First-principles data

We ran r²SCAN on the Cl_O-Cl_O complex in cuprite red copper oxide (in the q = 0 charge state) (remark: such values missed their lab check, which had only other elements) and found that its initial-state ΔBE(Cu 2p) vs. defect-free crystal (single atom at r = 1.3 Å from defect center) is 0.07 eV, its initial-state Cu 2p core-level shift (CLS) in binding energy vs. pristine bulk, mean over 2 atoms 1.8 Å from the defect centre is -0.16 eV, its initial-state Cu 2p BE shift vs. pristine bulk (one atom at 3.0 Å from the defect center, lower-valued of 2 distinct environments there) is -0.39 eV, its average initial-state Cu 2p core-level shift (CLS, binding-energy scale) from pristine bulk for 2 atoms in the shell 3.0 Å from the defect center, higher in value of the shell's 2 environments is 0.53 eV, its initial-state ΔBE(Cu 2p) vs. defect-free crystal (single atom at r = 3.3 Å from defect center) is 0.41 eV and its mean Cu 2p BE shift vs. defect-free bulk in the initial-state approximation (2 atoms 4.0 Å from the defect centre, lower-valued of 2 groups at this distance) is -0.49 eV.